Computed values

Crystal, System, Functional, Remark, C_Q(⁷¹Ga) [MHz], Quadrupolar asymmetry
amorphous InGaZnO4, "Ga atom (bonded to 4 O and 1 H; to 4 O without the defect; 1.95 Å from the defect) at interstitial H (charge -1; as H on metal; nearest metals In at 1.9 Å, Ga at 2.0 Å, Zn at 2.6 Å, Ga at 3.1 Å and Zn at 3.4 Å)", r2SCAN, such values missed their lab check; a learned potential made the glass; usually not the lowest form at this charge, 11.8, 0.74